[LDA] Pd3RuSi2Ge2 [#6] (remark: doubtful: it includes the strain energy of another functional's geometry): energy of mixing from RuPd3Ge4 and RuPd3Si4 in the Pm structure = 19.43 meV/atom
[HISS] CoCu2Al4 [C2/m], (110) surface, 7.9 Å film: work function = 4.38 eV
[mBEEF] MgYbSi [#62], Cd_Mg center, 1 in 8: density of states within about 0.4 eV of the Fermi level = 0.087 states/eV per atom
[HSE06+D3(BJ)] MnTaTe2 [#14], 2D slab, 1 layer: net magnetic moment = 0.69 μB per atom